First-principles data

the aqueous equilibrium [MoCl(H2O)5]²⁺ + Cl⁻ ⇌ [MoCl2(H2O)4]⁺ + H2O by ωB97M-V/SMD//B3LYP-D4 with no outer waters (remark: this method missed its lab check; the method's mean absolute error on like measurements is 8.1 log units) => log stability constant (log₁₀ K) at 25 °C 11.3, standard free energy of reaction (ΔG°_r, 25 °C) -64.3 kJ/mol
the aqueous equilibrium [SnF4(H2O)2] + F⁻ ⇌ [SnF5(H2O)]⁻ + H2O by ωB97M-V/SMD//B3LYP-D4 with 12 explicit outer waters plus a DLPNO-CCSD(T) correction found without them (remark: the same calculation in ωB97M-V/SMD missed its lab check; the method's mean absolute error on like measurements is 2.3 log units) => log stability constant (log₁₀ K) at 25 °C 6.2
the aqueous equilibrium [Mg(H2O)6]²⁺ + C5H7O2⁻ ⇌ [Mg(C5H7O2)(H2O)4]⁺ + 2 H2O, ligand, in any protonation state: acetylacetonate by ωB97M-V/SMD//B3LYP-D4 with 12 explicit outer waters (remark: this method missed its lab check; the method's mean absolute error on like measurements is 1.8 log units) => log stability constant (log₁₀ K) at 25 °C 8.6, standard free energy of reaction (ΔG°_r, 25 °C) -49.1 kJ/mol
the aqueous equilibrium [Ti(H2O)6]³⁺ + Cl⁻ ⇌ [TiCl(H2O)5]²⁺ + H2O by PBE0-D3(BJ)/SMD//B3LYP-D4 with 12 explicit outer waters (remark: the same calculation in ωB97M-V/SMD missed its lab check; the method's mean absolute error on like measurements is 2.2 log units) => log stability constant (log₁₀ K) at 25 °C -3.2
ligand exchange in water ([Mn(HO2)(H2O)5]⁺ + HO2⁻ ⇄ [Mn(HO2)2(H2O)4] + H2O), ligand, in any protonation state: peroxide by r2SCAN-D4/SMD//B3LYP-D4 with no outer waters (remark: the same calculation in ωB97M-V/SMD missed its lab check; the method's mean absolute error on like measurements is 8.8 log units) => log stability constant (log₁₀ K) at 25 °C 8.2
the aqueous equilibrium [Ru(H2O)6]³⁺ + C2H3N ⇌ [Ru(C2H3N)(H2O)5]³⁺ + H2O, ligand, in any protonation state: acetonitrile by PBE0-D3(BJ)/SMD//B3LYP-D4 with no outer waters (remark: the same calculation in ωB97M-V/SMD missed its lab check; the method's mean absolute error on like measurements is 8.8 log units) => log stability constant (log₁₀ K) at 25 °C 6.4
reaction [AgCl(H2O)3] + Cl⁻ ⇌ [AgCl2]⁻ + 3 H2O in aqueous solution by r2SCAN-D4/SMD//B3LYP-D4 with 12 explicit outer waters (remark: the same calculation in ωB97M-V/SMD missed its lab check; the method's mean absolute error on like measurements is 1.9 log units) => log stability constant (log₁₀ K) at 25 °C 2.7
[Mg(H2O)6]²⁺ + NH2OH ⇌ [Mg(NH2OH)(H2O)5]²⁺ + H2O in water, ligand, in any protonation state: hydroxylamine by r2SCAN-D4/SMD//B3LYP-D4 with no outer waters (remark: the same calculation in ωB97M-V/SMD missed its lab check; the method's mean absolute error on like measurements is 8.8 log units) => log stability constant (log₁₀ K) at 25 °C -0.7
the aqueous equilibrium [La(H2O)9]³⁺ + C2H6O7P2²⁻ ⇌ [La(C2H6O7P2)(H2O)6]⁺ + 3 H2O, ligand, in any protonation state: 1-hydroxyethane-1,1-diphosphonate by ωB97M-V/SMD//B3LYP-D4 with 12 explicit outer waters (remark: this method missed its lab check; the method's mean absolute error on like measurements is 1.8 log units) => log stability constant (log₁₀ K) at 25 °C 8.6, standard free energy of reaction (ΔG°_r, 25 °C) -49.1 kJ/mol
aqueous-phase ligand exchange equilibrium [Ga(H2O)6]³⁺ + C3H4N2 ⇄ [Ga(C3H4N2)(H2O)5]³⁺ + H2O, ligand, in any protonation state: imidazole by r2SCAN-D4/SMD//B3LYP-D4 with no outer waters (remark: the same calculation in ωB97M-V/SMD missed its lab check; the method's mean absolute error on like measurements is 8.8 log units) => log stability constant (log₁₀ K) at 25 °C 5.9
the aqueous equilibrium [Sn(H2O)5]²⁺ + HPO4²⁻ ⇌ [Sn(HPO4)(H2O)3] + 2 H2O, ligand, in any protonation state: phosphate by PBE0-D3(BJ)/SMD//B3LYP-D4 with no outer waters (remark: the same calculation in ωB97M-V/SMD missed its lab check; the method's mean absolute error on like measurements is 8.8 log units) => log stability constant (log₁₀ K) at 25 °C 21.8
complexation equilibrium [Al(H3SiO4)(H2O)5]²⁺ + H3SiO4⁻ ⇌ [Al(H3SiO4)2(H2O)4]⁺ + H2O in water, ligand, in any protonation state: silicate by ωB97M-V/SMD//B3LYP-D4 with 12 explicit outer waters plus a DLPNO-CCSD(T) correction found without them (remark: the same calculation in ωB97M-V/SMD missed its lab check; the method's mean absolute error on like measurements is 2.3 log units) => log stability constant (log₁₀ K) at 25 °C 4.8
the aqueous equilibrium [Ga(H2O)6]³⁺ + C2H3O3⁻ ⇌ [Ga(C2H3O3)(H2O)4]²⁺ + 2 H2O, ligand, in any protonation state: glycolate by LC-ωPBE-D3(BJ)/SMD//B3LYP-D4 with no outer waters (remark: the same calculation in ωB97M-V/SMD missed its lab check; the method's mean absolute error on like measurements is 8.8 log units) => log stability constant (log₁₀ K) at 25 °C 12.5
formation of the neutral complex [Sr(HPO4)(H2O)7] from [Sr(H2O)9]²⁺ and HPO4²⁻ with release of 2 H2O in aqueous solution, ligand, in any protonation state: phosphate by ωB97M-V/C-PCM//B3LYP-D4 with no outer waters (remark: the same calculation in ωB97M-V/SMD missed its lab check) => log stability constant (log₁₀ K) at 25 °C 14.2
aqueous equilibrium [Ti(H2O)7]⁴⁺ + F⁻ ⇌ [TiF(H2O)5]³⁺ + 2 H2O by ωB97M-V/SMD//B3LYP-D4 with no outer waters (remark: this method missed its lab check; the method's mean absolute error on like measurements is 8.1 log units) => log stability constant (log₁₀ K) at 25 °C 36.9, standard free energy of reaction (ΔG°_r, 25 °C) -210.8 kJ/mol
the aqueous equilibrium [TiF2(H2O)4]²⁺ + F⁻ ⇌ [TiF3(H2O)3]⁺ + H2O by r2SCAN-D4/SMD//B3LYP-D4 with 12 explicit outer waters (remark: the same calculation in ωB97M-V/SMD missed its lab check; the method's mean absolute error on like measurements is 1.9 log units) => log stability constant (log₁₀ K) at 25 °C 5.9
the aqueous equilibrium [Cu(H2O)4]⁺ + NO2⁻ ⇌ [Cu(NO2)(H2O)3] + H2O, ligand, in any protonation state: nitrite by ωB97M-V/C-PCM//B3LYP-D4 with no outer waters (remark: the same calculation in ωB97M-V/SMD missed its lab check) => log stability constant (log₁₀ K) at 25 °C 4.8
[Hg(H2O)6]²⁺ + NH3 ⇌ [Hg(NH3)(H2O)5]²⁺ + H2O in water by DLPNO-CCSD(T)/CBS//B3LYP-D4 plus ωB97M-V/SMD solvation with no outer waters (remark: the same calculation in ωB97M-V/SMD missed its lab check; the method's mean absolute error on like measurements is 9.5 log units) => log stability constant (log₁₀ K) at 25 °C 11.5
aqueous-phase conversion of [Ga(H2O)6]³⁺ to [Ga(C4H5NO4)(H2O)3]⁺ by uptake of C4H5NO4²⁻ and loss of 3 H2O, ligand, in any protonation state: iminodiacetate by DLPNO-CCSD(T)/CBS//B3LYP-D4 plus ωB97M-V/SMD solvation with no outer waters (remark: the same calculation in ωB97M-V/SMD missed its lab check; the method's mean absolute error on like measurements is 9.5 log units) => log stability constant (log₁₀ K) at 25 °C 38.1
complexation equilibrium [Sn(H2O)5]²⁺ + C3H3N2⁻ ⇌ [Sn(C3H4N2)(OH)(H2O)]⁺ + 3 H2O in water, ligand, in any protonation state: imidazole by PBE0-D3(BJ)/SMD//B3LYP-D4 with no outer waters (remark: the same calculation in ωB97M-V/SMD missed its lab check; the method's mean absolute error on like measurements is 8.8 log units) => log stability constant (log₁₀ K) at 25 °C 24.0
anation of [Fe(H2O)6]³⁺ by C2H3N4⁻ in aqueous medium to yield [Fe(C2H4N4)(OH)(H2O)4]²⁺ and H2O, ligand, in any protonation state: 3-amino-1,2,4-triazole by PBE0-D3(BJ)/SMD//B3LYP-D4 with 12 explicit outer waters (remark: the same calculation in ωB97M-V/SMD missed its lab check; the method's mean absolute error on like measurements is 2.2 log units) => log stability constant (log₁₀ K) at 25 °C 12.8
reaction [Cu(H2O)4]⁺ + CH4N2O ⇌ [Cu(CH4N2O)(H2O)2]⁺ + 2 H2O in water, ligand, in any protonation state: urea by ωB97M-V/SMD//B3LYP-D4 with no outer waters (remark: this method missed its lab check; the method's mean absolute error on like measurements is 8.1 log units) => log stability constant (log₁₀ K) at 25 °C 1.4, standard free energy of reaction (ΔG°_r, 25 °C) -8.1 kJ/mol
the aqueous equilibrium [Ga(H2O)6]³⁺ + N2H4 ⇌ [Ga(N2H5)(OH)(H2O)4]³⁺ + H2O, ligand, in any protonation state: hydrazine by LC-ωPBE-D3(BJ)/SMD//B3LYP-D4 with no outer waters (remark: the same calculation in ωB97M-V/SMD missed its lab check; the method's mean absolute error on like measurements is 8.8 log units) => log stability constant (log₁₀ K) at 25 °C 8.2
Cl⁻ binding to [Au(H2O)4]³⁺ in water to give [AuCl(H2O)3]²⁺ and H2O by DLPNO-CCSD(T)/CBS//B3LYP-D4 plus ωB97M-V/SMD solvation with no outer waters (remark: the same calculation in ωB97M-V/SMD missed its lab check; the method's mean absolute error on like measurements is 9.5 log units) => log stability constant (log₁₀ K) at 25 °C 31.4
the aqueous equilibrium [Y(H2O)8]³⁺ + C2H4NO2⁻ ⇌ [Y(C2H4NO2)(H2O)6]²⁺ + 2 H2O, ligand, in any protonation state: glycinate by PBE0-D3(BJ)/SMD//B3LYP-D4 with no outer waters (remark: the same calculation in ωB97M-V/SMD missed its lab check; the method's mean absolute error on like measurements is 8.8 log units) => log stability constant (log₁₀ K) at 25 °C 11.0
formation of [Cu(C3H4N2)(OH)] and 3 H2O from [Cu(H2O)4]⁺ and C3H3N2⁻ in aqueous solution, ligand, in any protonation state: pyrazole by LC-ωPBE-D3(BJ)/SMD//B3LYP-D4 with no outer waters (remark: the same calculation in ωB97M-V/SMD missed its lab check; the method's mean absolute error on like measurements is 8.8 log units) => log stability constant (log₁₀ K) at 25 °C 22.4
aqueous equilibrium [Ce(H2O)8]³⁺ + C2H4O7P2⁴⁻ ⇌ [Ce(C2H5O7P2)(OH)(H2O)5]⁻ + 2 H2O, ligand, in any protonation state: 1-hydroxyethane-1,1-diphosphonate by PBE0-D3(BJ)/SMD//B3LYP-D4 with no outer waters (remark: the same calculation in ωB97M-V/SMD missed its lab check; the method's mean absolute error on like measurements is 8.8 log units) => log stability constant (log₁₀ K) at 25 °C 30.5
[Pt(H2O)4]²⁺ + NH2OH ⇌ [Pt(NH2OH)(H2O)3]²⁺ + H2O in water, ligand, in any protonation state: hydroxylamine by PBE0-D3(BJ)/SMD//B3LYP-D4 with no outer waters (remark: the same calculation in ωB97M-V/SMD missed its lab check; the method's mean absolute error on like measurements is 8.8 log units) => log stability constant (log₁₀ K) at 25 °C 15.1
C3H2O4²⁻ coordination to aqueous [Ag(H2O)4]⁺ forming [Ag(C3H2O4)(H2O)]⁻ with loss of 3 H2O, ligand, in any protonation state: malonate by PBE0-D3(BJ)/SMD//B3LYP-D4 with 12 explicit outer waters (remark: the same calculation in ωB97M-V/SMD missed its lab check; the method's mean absolute error on like measurements is 2.2 log units) => log stability constant (log₁₀ K) at 25 °C 2.1
the aqueous equilibrium [Cu(H2O)6]²⁺ + CN⁻ ⇌ [Cu(CN)(H2O)4]⁺ + 2 H2O, ligand, in any protonation state: cyanide by PBE0-D3(BJ)/SMD//B3LYP-D4 with no outer waters (remark: the same calculation in ωB97M-V/SMD missed its lab check; the method's mean absolute error on like measurements is 8.8 log units) => log stability constant (log₁₀ K) at 25 °C 16.7
Cl⁻ binding to [Ga(H2O)6]³⁺ in water to give [GaCl(H2O)5]²⁺ and H2O by PBE0-D3(BJ)/SMD//B3LYP-D4 with no outer waters (remark: the same calculation in ωB97M-V/SMD missed its lab check; the method's mean absolute error on like measurements is 8.8 log units) => log stability constant (log₁₀ K) at 25 °C 12.4
formation of [Fe(C2H6O2)(H2O)4]³⁺ from [Fe(H2O)6]³⁺ and C2H6O2 in aqueous solution with release of 2 H2O, ligand, in any protonation state: ethylene glycol by r2SCAN-D4/SMD//B3LYP-D4 with 12 explicit outer waters (remark: the same calculation in ωB97M-V/SMD missed its lab check; the method's mean absolute error on like measurements is 1.9 log units) => log stability constant (log₁₀ K) at 25 °C 1.5